First-principles data

ScFeGe (space group I4/mmm) by r²SCAN -> magnetic moment 0.17 μB per atom